crystal  case  method  remark  result
bare W(110)  tricarbonyl(trimethylenemethane)ruthenium adsorbed on a full inhibitor layer of trimethoxy(propyl)silane (bound by Si(nPr)(OMe)3 → SiC5H13O2* + CH2O* + ½ H2; 2.0 per nm²), 1.48 nm² cell  r2SCAN+rVV10  -  shortest distance from the molecule's C to an inhibitor's H 2.58 Å; elevation of the precursor's Ru above the highest non-hydrogen atom of the undisturbed layer 0.5 Å; net Bader charge of the adsorbed molecule -0.01 e
amorphous HfO2 with 6.7 OH per nm²  methoxo(methyl)bis(methylcyclopentadienyl)hafnium adsorbed on a full inhibitor layer of aniline (bound by aniline + OH* → C6H6N* + H2O; 4.2 per nm²), less one molecule per cell,, 1.19 nm² cell  r2SCAN+rVV10  one patch of a glass that a learned potential made  shortest distance from the molecule's C to an inhibitor's H 2.48 Å; elevation of the precursor's Hf above the highest non-hydrogen atom of the undisturbed layer 0.6 Å; net Bader charge of the adsorbed molecule -0.02 e
bare molybdenum(110)  Mo(CO)6 adsorbed on a full inhibitor layer of acetylacetone (enol) (bound by Hacac → C5H7O2* + ½ H2; 3.3 per nm²), 1.54 nm² supercell  r2SCAN+rVV10  -  shortest distance from the molecule's C to an inhibitor's H 2.71 Å; elevation of the precursor's Mo above the highest non-hydrogen atom of the undisturbed layer 3.4 Å; net Bader charge of the adsorbed molecule -0.04 e
methyl-terminated amorphous SiO2 with residual OH (2.8 Si-CH3 and 1.4 OH per nm²), a model of SiOCH  bis(cyclopentadienyl)cobalt adsorbed on a full inhibitor layer of acetic acid (bound by AcOH + OH* → C2H3O2* + H2O; 0.7 per nm²), 1.45 nm² supercell  r2SCAN+rVV10  one patch of a glass that a learned potential made; the slab may have a lower form  shortest distance from the molecule's C to an inhibitor's H 2.64 Å; elevation of the precursor's Co above the highest non-hydrogen atom of the undisturbed layer 1.5 Å; net Bader charge of the adsorbed molecule 0.02 e
amorphous Al2O3 surface bearing 7.2 OH groups per nm²  bis(ethylcyclopentadienyl)ruthenium adsorbed on a full inhibitor layer of bis(dimethylamino)dimethylsilane (bound by SiMe2(NMe2)2 + H* → SiC4H12N* + C2H7N; 1.8 per nm²), 1.11 nm² supercell  r2SCAN+rVV10  one patch of a glass that a learned potential made; the slab has a lower form  shortest distance from the molecule's C to an inhibitor's H 2.64 Å; elevation of the precursor's Ru above the highest non-hydrogen atom of the undisturbed layer 2.3 Å; net Bader charge of the adsorbed molecule 0.00 e
bare Ru(0001)  tricarbonyl(trimethylenemethane)ruthenium adsorbed on a full inhibitor layer of (dimethylamino)trimethylsilane (bound by SiMe3(NMe2) → SiC5H14N* + ½ H2; 1.9 per nm²), 1.57 nm² cell  r2SCAN+rVV10  it binds more strongly between the inhibitors  shortest distance from the molecule's C to an inhibitor's H 2.69 Å; elevation of the precursor's Ru above the highest non-hydrogen atom of the undisturbed layer 1.7 Å; net Bader charge of the adsorbed molecule -0.02 e
clean TiN(100)  tricarbonyl(trimethylenemethane)ruthenium adsorbed on a full inhibitor layer of pyridine (bound by pyridine → C5H4N* + ½ H2; 4.5 per nm²), 1.78 nm² supercell  r2SCAN+rVV10  its electronic state is in doubt  shortest distance from the molecule's C to an inhibitor's H 2.61 Å; elevation of the precursor's Ru above the highest non-hydrogen atom of the undisturbed layer 3.1 Å; net Bader charge of the adsorbed molecule -0.01 e
a-Si3N4 surface bearing 4.3 NH2 groups and 4.3 NH groups per nm²  bis(ethylcyclopentadienyl)ruthenium adsorbed on a full inhibitor layer of methanesulfonic acid (bound by MeSO3H + NH2* → CH3SO3* + NH3; 3.4 per nm²), 1.16 nm² supercell  r2SCAN+rVV10  one patch of a glass that a learned potential made; the slab has a lower form  shortest distance from the molecule's C to an inhibitor's H 2.50 Å; elevation of the precursor's Ru above the highest non-hydrogen atom of the undisturbed layer 2.4 Å; net Bader charge of the adsorbed molecule 0.02 e
bare copper(111)  bis(ethylcyclopentadienyl)ruthenium adsorbed on a full inhibitor layer of methanesulfonic acid (bound by MeSO3H → CH3SO3* + ½ H2; 5.4 per nm²), less one molecule per cell,, 1.48 nm² supercell  r2SCAN+rVV10  the reference layer relaxed to a lower form  shortest distance from the molecule's C to an inhibitor's H 2.42 Å; elevation of the precursor's Ru above the highest non-hydrogen atom of the undisturbed layer 2.7 Å; net Bader charge of the adsorbed molecule 0.04 e